* Ho1 Ir1 (Pm-3m): DFT (PBE) (remark: 4f levels left out) computed band gap 0.0 eV